{"formula": "polar orthorhombic (Pca21) ZrO2 with La on 12.5% of the cation sites and Ta on 12.5% of the cation sites", "case": "stress-free, one quasi-random Zr24La4Ta4O64 cell, uniform polarization reversal through the tetragonal structure", "xc": "r2SCAN+rVV10", "remark": "this method missed its lab check; the polar phase is strongly distorted; real films switch at far lower fields", "E_c (intrinsic, max. path slope, forward) [MV/cm]": 6.2, "E_c (intrinsic, max. path slope, backward) [MV/cm]": 7.3}
{"formula": "Si-doped polar orthorhombic HfO2 (Pca2₁) with Si on 6.25% of cation sites", "case": "unstressed, one Hf30Si2O64 SQS, uniform polarization inversion, SA-type oxygen displacement across the cation planes, Pbcm structure on the path", "xc": "DFT (LDA)", "remark": "the same calculation in r2SCAN+rVV10 missed its lab check; real films switch at far lower fields", "E_c (intrinsic, max. path slope, forward) [MV/cm]": 22.9, "E_c (intrinsic, max. path slope, backward) [MV/cm]": 23.0}
{"formula": "polar orthorhombic Hf0.5Zr0.5O2 (space group Pca2₁)", "case": "(111) film, +1% biaxial strain, Hf16Zr16O64 SQS cell, homogeneous polarization switching via the tetragonal phase", "xc": "DFT (LDA)", "remark": "the same calculation in r2SCAN+rVV10 missed its lab check; real films switch at far lower fields", "E_c (intrinsic, max. path slope, forward) [MV/cm]": 14.0, "E_c (intrinsic, max. path slope, backward) [MV/cm]": 13.8}
{"formula": "polar orthorhombic (Pca21) HfO2 with Al on 6.25% of the cation sites and compensating vacancies on 1.56% of the O sites", "case": "(001)-oriented film at +1% epitaxial strain, biaxial, one Hf30Al2O63 special quasirandom structure, uniform switching through the Pbcm phase, oxygen ions passing through the cation planes", "xc": "r2SCAN+rVV10", "remark": "this method missed its lab check; real films switch at far lower fields", "E_c (intrinsic, max. path slope, forward) [MV/cm]": 19.9, "E_c (intrinsic, max. path slope, backward) [MV/cm]": 16.3}
{"formula": "wurtzite Al0.67Sc0.33N with Ga on 16.7% of the cation sites", "case": "(0001) film at -3% biaxial strain, one quasi-random Al24Sc16Ga8N48 cell, uniform polarization reversal through the layered hexagonal structure", "xc": "DFT (PBEsol)", "remark": "the same calculation in r2SCAN+rVV10 missed its lab check; real films switch at far lower fields", "E_c (intrinsic, max. path slope, forward) [MV/cm]": 33.9, "E_c (intrinsic, max. path slope, backward) [MV/cm]": 34.4}
{"formula": "polar orthorhombic (Pca21) ZrO2 with Y on 6.25% of the cation sites and compensating vacancies on 1.56% of the O sites", "case": "(111) film, 0% biaxial strain, Zr30Y2O63 SQS cell, homogeneous polarization switching via the tetragonal phase", "xc": "DFT (PBEsol)", "remark": "the same calculation in r2SCAN+rVV10 missed its lab check; real films switch at far lower fields", "E_c (intrinsic, max. path slope, forward) [MV/cm]": 7.4, "E_c (intrinsic, max. path slope, backward) [MV/cm]": 6.0}
{"formula": "wurtzite AlN with Sc on 25% of the cation sites", "case": "(0001) film at +3% biaxial strain, one quasi-random Al36Sc12N48 cell, uniform polarization reversal through the layered hexagonal structure", "xc": "DFT (r2SCAN)", "remark": "the same calculation in r2SCAN+rVV10 missed its lab check; real films switch at far lower fields", "E_c (intrinsic, max. path slope, forward) [MV/cm]": 14.2, "E_c (intrinsic, max. path slope, backward) [MV/cm]": 13.6}
{"formula": "polar orthorhombic (Pca21) Hf0.5Zr0.5O2 with Yb on 6.25% of the cation sites and compensating vacancies on 1.56% of the O sites", "case": "cell relaxed to zero stress, single Hf15Zr15Yb2O63 SQS, all units switched together via the tetragonal structure", "xc": "DFT (r2SCAN)", "remark": "the same calculation in r2SCAN+rVV10 missed its lab check; real films switch at far lower fields", "E_c (intrinsic, max. path slope, forward) [MV/cm]": 10.9, "E_c (intrinsic, max. path slope, backward) [MV/cm]": 9.1}
{"formula": "wurtzite Al0.67Sc0.33N doped with 8.33% Ga on the cation sites", "case": "(0001) layer under equibiaxial strain of -1%, one Al28Sc16Ga4N48 special quasi-random cell, domain-wall-free polarity inversion through the h-BN-like layered structure", "xc": "DFT (r2SCAN)", "remark": "the same calculation in r2SCAN+rVV10 missed its lab check; real films switch at far lower fields", "E_c (intrinsic, max. path slope, forward) [MV/cm]": 27.2, "E_c (intrinsic, max. path slope, backward) [MV/cm]": 27.4}
{"formula": "wurtzite GaN with Sc on 8.33% of the cation sites", "case": "(0001) film at +3% biaxial strain, one quasi-random Ga44Sc4N48 cell, uniform polarization reversal through the layered hexagonal structure", "xc": "DFT (r2SCAN)", "remark": "the same calculation in r2SCAN+rVV10 missed its lab check; real films switch at far lower fields", "E_c (intrinsic, max. path slope, forward) [MV/cm]": 30.1, "E_c (intrinsic, max. path slope, backward) [MV/cm]": 30.2}
{"formula": "(Zn, Nb)-codoped w-GaN with Zn on 33.3% and Nb on 16.7% of cation sites", "case": "stress-free, one Ga24Zn16Nb8N48 SQS, homogeneous ferroelectric reversal along the path through the layered-hexagonal nonpolar reference", "xc": "DFT (PBEsol)", "remark": "the same calculation in r2SCAN+rVV10 missed its lab check; real films switch at far lower fields", "E_c (intrinsic, max. path slope, forward) [MV/cm]": 16.5, "E_c (intrinsic, max. path slope, backward) [MV/cm]": 20.2}
{"formula": "Ce-doped polar orthorhombic HfO2 (Pca2₁) with Ce on 6.25% of cation sites", "case": "(001) film, -3% biaxial strain, Hf30Ce2O64 SQS cell, homogeneous polarization switching via the tetragonal phase", "xc": "DFT (r2SCAN)", "remark": "the same calculation in r2SCAN+rVV10 missed its lab check; real films switch at far lower fields", "E_c (intrinsic, max. path slope, forward) [MV/cm]": 18.0, "E_c (intrinsic, max. path slope, backward) [MV/cm]": 17.6}
{"formula": "polar orthorhombic (Pca21) ZrO2 with Ce on 12.5% of the cation sites, with the dopants filling adjacent cation planes in turn, normal to the polar phase's a axis", "case": "stress-free, Zr28Ce4O64 cell, uniform polarization reversal with oxygen crossing the cation planes, through Pbcm", "xc": "DFT (LDA)", "remark": "the same calculation in r2SCAN+rVV10 missed its lab check; real films switch at far lower fields", "E_c (intrinsic, max. path slope, forward) [MV/cm]": 13.1, "E_c (intrinsic, max. path slope, backward) [MV/cm]": 13.1}
{"formula": "HfO2 in the polar orthorhombic Pca2_1 structure with La replacing 6.25% and Y replacing 6.25% of the cations, charge-balanced by vacancies on 3.12% of the O sites", "case": "all stresses relaxed to zero, one SQS model Hf28La2Y2O62, homogeneous (not domain-wall) switching with polar and spacer layers swapped", "xc": "DFT (LDA)", "remark": "the same calculation in r2SCAN+rVV10 missed its lab check; real films switch at far lower fields", "E_c (intrinsic, max. path slope, forward) [MV/cm]": 13.5, "E_c (intrinsic, max. path slope, backward) [MV/cm]": 4.2}
{"formula": "polar orthorhombic (Pca21) ZrO2 with Y on 12.5% of the cation sites and Mo on 6.25% of the cation sites", "case": "stress-free, one quasi-random Zr26Y4Mo2O64 cell, uniform polarization reversal with oxygen crossing the cation planes, through Pbcm", "xc": "DFT (LDA)", "remark": "the same calculation in r2SCAN+rVV10 missed its lab check; real films switch at far lower fields", "E_c (intrinsic, max. path slope, forward) [MV/cm]": 16.1, "E_c (intrinsic, max. path slope, backward) [MV/cm]": 16.6}
{"formula": "polar orthorhombic (Pca21) ZrO2 with Sr on 3.12% of the cation sites and compensating vacancies on 1.56% of the O sites", "case": "(001) film at +1% biaxial strain, one quasi-random Zr31SrO63 cell, uniform polarization reversal through the tetragonal structure", "xc": "DFT (LDA)", "remark": "the same calculation in r2SCAN+rVV10 missed its lab check; the tetragonal structure is distorted; real films switch at far lower fields", "E_c (intrinsic, max. path slope, forward) [MV/cm]": 9.9, "E_c (intrinsic, max. path slope, backward) [MV/cm]": 5.7}